Within r2SCAN meta-GGA, the manganese gallium germanide Mn5Ga3Ge2 in Cmcm (remark: the magnetic order is undecided) is found to have a largest atom-resolved magnetic moment of 3.52 Bohr magnetons, a saturation magnetization of 0.00 T, an absolute spin polarisation at the Fermi level of 0.00 % and an energy of the lowest non-ferromagnetic order relative to the ferromagnetic state of -15 meV per magnetic atom.

Within r2SCAN meta-GGA, the magnesium manganese chromium telluride MgMnCr5Te8 in C2/m is found to have a largest atom-resolved magnetic moment of 4.39 Bohr magnetons, a saturation magnetization of 0.71 T, an absolute spin polarisation at the Fermi level of 100 % and an energy of the lowest non-ferromagnetic order relative to the ferromagnetic state of 8 meV per magnetic atom.

Within r2SCAN meta-GGA, Ag4AuRu3(SO4)8 in C2/m (remark: the magnetic order is undecided) is found to have a largest atom-resolved magnetic moment of 0.81 Bohr magnetons, a saturation magnetization of 0.06 T and an energy of the lowest non-ferromagnetic order relative to the ferromagnetic state of 0.0 meV per magnetic atom.

Within r2SCAN meta-GGA, AlCrF6 in R-3 is found to have a largest atom-resolved magnetic moment of 2.40 Bohr magnetons, a saturation magnetization of 0.39 T and an energy of the lowest non-ferromagnetic order relative to the ferromagnetic state of 1 meV per magnetic atom.

Within r²SCAN+rVV10, GdAg8Hg16B7Se32 in P-4 (remark: the magnetic order is undecided) is found to have a largest atom-resolved magnetic moment of 6.99 Bohr magnetons, a saturation magnetization of 0.05 T and an energy of the lowest non-ferromagnetic order relative to the ferromagnetic state of 0.0 meV per magnetic atom.

TiAg intermetallic in P-3m1 was studied in r2SCAN meta-GGA, where its largest atom-resolved magnetic moment equals 0.49 Bohr magnetons, its saturation magnetization equals 0.00 T, its absolute spin polarisation at the Fermi level equals 0.00 % and its energy of the lowest non-ferromagnetic order relative to the ferromagnetic state equals -8 meV per magnetic atom.

Within r2SCAN meta-GGA, L10 MnPd is found to have a largest atom-resolved magnetic moment of 4.12 Bohr magnetons, a saturation magnetization of 0.00 T, an absolute spin polarisation at the Fermi level of 0.00 % and an energy of the lowest non-ferromagnetic order relative to the ferromagnetic state of -162 meV per magnetic atom. Experimentally, MnPd (CuAuI type, P4/mmm) has an ordered moment of 4.4 μB (for Mn, 298 K, neutron diffraction).

HfFe3Al2 intermetallic in P-3m1 was studied in r2SCAN meta-GGA, where its largest atom-resolved magnetic moment equals 2.36 Bohr magnetons, its saturation magnetization equals 0.00 T, its absolute spin polarisation at the Fermi level equals 0.00 % and its energy of the lowest non-ferromagnetic order relative to the ferromagnetic state equals -29 meV per magnetic atom.

the tantalum iron germanide TaFeGe in F-43m was studied in r2SCAN meta-GGA, where its largest atom-resolved magnetic moment equals 1.33 Bohr magnetons, its saturation magnetization equals 0.25 T, its absolute spin polarisation at the Fermi level equals 100 % and its energy of the lowest non-ferromagnetic order relative to the ferromagnetic state equals 40 meV per magnetic atom.

Ag16Cd7Mn2Sn7Te24S6I2 in Cm was studied in r²SCAN+rVV10 (remark: the magnetic order is undecided), where its largest atom-resolved magnetic moment equals 4.35 Bohr magnetons, its saturation magnetization equals 0.00 T and its energy of the lowest non-ferromagnetic order relative to the ferromagnetic state equals -1 meV per magnetic atom.

Within r2SCAN meta-GGA, the cobalt silicide CoSi in Pnma is found to have a largest atom-resolved magnetic moment of 0.71 Bohr magnetons, a saturation magnetization of 0.00 T and an energy of the lowest non-ferromagnetic order relative to the ferromagnetic state of -31 meV per magnetic atom.

Cs2MnAs2O6 in P21 was studied in r²SCAN+U, where its largest atom-resolved magnetic moment equals 4.09 Bohr magnetons, its saturation magnetization equals 0.00 T and its energy of the lowest non-ferromagnetic order relative to the ferromagnetic state equals -2.9 meV per magnetic atom.